Computed values

- TaSi2 in P6222, Cu migration by the vacancy mechanism, on Ta's site, paired with a vacancy of Ta: DFT-r2SCAN Bader charge of Cu (at the transition state) -0.05 e, magnetic moment of Cu (at the transition state) 0.0 μB, relaxation volume (at the transition state) 3.3 Å³, shortest Cu-Si distance (at the transition state) 2.42 Å, shortest Cu-Ta distance (at the transition state) 2.82 Å
- an extra Cu atom in amorphous Zn2SiO4, charge +2, mean over cells' lowest sites: DFT-r2SCAN (remark: a learned potential made the glass) Bader charge of Cu 1.15 e, net spin moment 1 μB
- hexagonal MoP in No. 187, migration of the Cu interstitial: DFT-r2SCAN Bader charge of Cu (at the transition state) 0.01 e, magnetic moment of Cu (at the transition state) 0.0 μB, relaxation volume (at the transition state) 15.3 Å³, shortest Cu-Mo distance (at the transition state) 2.22 Å, shortest Cu-P distance (at the transition state) 2.45 Å
- cubic Mo in No. 229, Cu_Mo at the (112) CTB: DFT-r2SCAN Bader charge of Cu (on the site nearest the fault plane) -0.38 e, distance from Cu to its nearest atom (on the site nearest the fault plane) 2.725 Å, Bader charge of Cu (far from the fault) -0.36 e, distance from Cu to its nearest atom (far from the fault) 2.74 Å, relaxation volume (far from the fault) -3.0 Å³
- NiAl in Pm-3m, Cu on Al's site at the antiphase boundary on (112), with a shift of 1/2[11-1]: DFT-r2SCAN Bader charge of Cu (on the site nearest the fault plane) -0.52 e, distance from Cu to its nearest atom (on the site nearest the fault plane) 2.46 Å, Bader charge of Cu (far from the fault) -0.11 e, distance from Cu to its nearest atom (far from the fault) 2.508 Å, relaxation volume (far from the fault) -1.8 Å³
- tetragonal Nb₄N₃ in No. 139, Cu diffusing by the vacancy mechanism, on Nb's site, paired with a vacancy of Nb: DFT-r2SCAN Bader charge of Cu (at the transition state) 0.12 e, magnetic moment of Cu (at the transition state) 0.0 μB, relaxation volume (at the transition state) -2.3 Å³, shortest Cu-N distance (at the transition state) 2.28 Å, shortest Cu-Nb distance (at the transition state) 2.66 Å
- single Cu interstitial in bond-switching amorphous SiO₂ of ordinary density, charge 0, mean over cells' lowest sites: DFT-r2SCAN (remark: the glass is a bond-switching model) Bader charge of Cu 0.11 e, net spin moment 1 μB
- TiAl3 in I4/mmm, Cu migration by the vacancy mechanism, on Al's site, paired with a vacancy of Al: DFT-r2SCAN Bader charge of Cu (in the lowest state) -1.30 e, magnetic moment of Cu (in the lowest state) 0.0 μB, relaxation volume (in the lowest state) -6.2 Å³, shortest Cu-Al distance (in the lowest state) 2.59 Å, shortest Cu-Ti distance (in the lowest state) 2.86 Å
- pristine copper (100) substrate, surface Cu atom (bonded to 8 Cu, and to Si of the adsorbate; level with the adsorbate-free surface's top heavy atom) beside reacted SiH4 (split into SiH2 (on Cu) and 2 × H (on Cu)), coverage 0.99 per nm²: r2SCAN on r2SCAN+rVV10 geometries (remark: other products may be lower) Bader charge of Cu (ground state) -0.04 e, Bader charge of Cu (with the core hole, counting its charge) 0.44 e
- an extra Cu atom in amorphous La2Hf2O7, charge +1, mean over cells: DFT-r2SCAN (remark: a learned potential made the glass) Bader charge of Cu (at the transition state of migration) 0.64 e, net spin moment (at the transition state of migration) 0 μB, distance from Cu to its nearest atom (at the transition state of migration) 1.88 Å, strain energy of the glass (at the transition state of migration) 1.36 eV
- tetragonal Ta₄N₃ in No. 139, Cu atom occupying a Ta lattice site, an ordered alloy, the lowest of the inequivalent sites: DFT-r2SCAN Bader charge of Cu 0.16 e, magnetic moment of Cu 0.0 μB, relaxation volume -0.8 Å³, shortest Cu-N distance 2.31 Å, shortest Cu-Ta distance 2.65 Å
- interstitial Cu in OH-containing a-SiO₂ at one OH group per six Si, charge 0, mean over cells' lowest sites: DFT-r2SCAN (remark: the glass is a bond-switching model) Bader charge of Cu 0.91 e, net spin moment 1 μB
- cubic Cu₂O in No. 224, O-site vacancy, charge 0: DFT-r2SCAN (remark: the vacancy's electrons may be shared out unevenly) Bader charge of Cu (mean over 4 atoms 1.5 Å from the defect's centre) 0.24 e, Bader charge of O (mean over 4 atoms 3.4 Å from the defect's centre) -1.11 e, Bader charge of Cu (mean over 8 atoms 3.5 Å from the defect's centre) 0.56 e
- Cu at an W site in a-WSi₂, mean over sites: DFT-r2SCAN (remark: a learned potential made the glass) Bader charge of Cu -0.17 e, Bader volume of Cu 12.2 Å³, magnetic moment of Cu 0.0 μB, distance from Cu to its nearest atom 2.35 Å
- hexagonal MoC in No. 187, Cu diffusing by the vacancy mechanism, on Mo's site, paired with a vacancy of Mo: DFT-r2SCAN Bader charge of Cu (in the lowest state) 0.54 e, magnetic moment of Cu (in the lowest state) 0.0 μB, relaxation volume (in the lowest state) -1.9 Å³, shortest Cu-C distance (in the lowest state) 2.08 Å
- an extra Cu atom in amorphous Sc2O3, charge 0, mean over cells: DFT-r2SCAN (remark: a learned potential made the glass; charge or spin leaves the guest in some cells) Bader charge of Cu (at the start of migration) 0.30 e, net spin moment (at the start of migration) 1 μB, distance from Cu to its nearest atom (at the start of migration) 1.96 Å, strain energy of the glass (at the start of migration) 0.92 eV
- TaN in P-6m2, Cu migration by the vacancy mechanism, on Ta's site, paired with a vacancy of Ta: DFT-r2SCAN Bader charge of Cu (at the transition state) 0.53 e, magnetic moment of Cu (at the transition state) 0.03 μB, relaxation volume (at the transition state) -3.0 Å³, shortest Cu-N distance (at the transition state) 2.27 Å, shortest Cu-Ta distance (at the transition state) 2.81 Å
- additional copper atom in the amorphous W₃₆Si₁₄N₅₀ matrix, relaxed from the largest voids, mean over sites: DFT-r2SCAN (remark: a learned potential made the glass) Bader charge of Cu (at rest) 0.52 e, Bader volume of Cu (at rest) 13.1 Å³, magnetic moment of Cu (at rest) 0.0 μB, distance from Cu to its nearest atom (at rest) 1.97 Å
- tetragonal IrO₂ in No. 136, Cu interstitial: DFT-r2SCAN (remark: a structure wasn't relaxed in its final electronic state) Bader charge of Cu 0.90 e, magnetic moment of Cu 0.0 μB, relaxation volume 9.6 Å³, shortest Cu-O distance 1.96 Å, shortest Cu-Ir distance 2.49 Å
- additional copper atom in the amorphous GeO₂ matrix, charge -1, mean over cells' lowest sites: DFT-r2SCAN (remark: a learned potential made the glass) Bader charge of Cu 0.51 e, net spin moment 0 μB
- ZnO in P63mc, interstitial Cu at the I2 stacking fault on (0001), charge +1: DFT-r2SCAN Bader charge of Cu (on the lowest site in the fault) 0.59 e, distance from Cu to its nearest atom (on the lowest site in the fault) 1.796 Å, Bader charge of Cu (far from the fault) 0.58 e, distance from Cu to its nearest atom (far from the fault) 1.788 Å
- one copper atom on an unsupported 1T-phase HfSe₂ monolayer with one selenium vacancy on the upper side, where it lands from below: r2SCAN+rVV10 Bader charge of Cu -0.35 e, shortest Cu-Se distance 2.38 Å, shortest Cu-Hf distance 2.58 Å
- additional copper atom in the amorphous W₂C matrix, relaxed from the largest voids, mean over sites: DFT-r2SCAN (remark: a learned potential made the glass) Bader charge of Cu (at the easiest hop's saddle) 0.00 e, Bader volume of Cu (at the easiest hop's saddle) 10.9 Å³, magnetic moment of Cu (at the easiest hop's saddle) 0.0 μB, distance from Cu to its nearest atom (at the easiest hop's saddle) 2.02 Å
- cubic ZrN in No. 225, Cu diffusing by the vacancy mechanism, on N's site, paired with a vacancy of N: DFT-r2SCAN Bader charge of Cu (at the transition state) -1.27 e, magnetic moment of Cu (at the transition state) 0.0 μB, relaxation volume (at the transition state) 17.0 Å³, shortest Cu-N distance (at the transition state) 1.99 Å, shortest Cu-Zr distance (at the transition state) 2.41 Å